{"formula": "LuInTeSe", "sg": "Cm", "xc": "DFT-PBEsol", "remark": "doubtful: the cell and its end members may not have kept one structure", "energy of mixing from LuInSe2 and LuInTe2 in the R3m structure [meV/atom]": 7.904}